DFT results

compound  space group  case  method  remark  result
BaIrSiO6  #149  +1% [11-20] uniaxial strain  DFT (r2SCAN)  without LO-TO splitting  highest optical phonon frequency at Γ 748 cm⁻¹
LaSH  P63/mmc  -  hybrid DFT (HSE06)  -  electron effective mass 0.37 m0
ScRuGa  Cmcm  -  MACE-MPA-0 (machine-learned potential)  -  lowest q = 0 optical phonon frequency ν_opt (minus sign if imaginary) 112.8 cm⁻¹
WCo5  #189  -  hybrid DFT (HSE06)  doubtful: the cell isn't fully relaxed  atomic volume 12.0 Å3/atom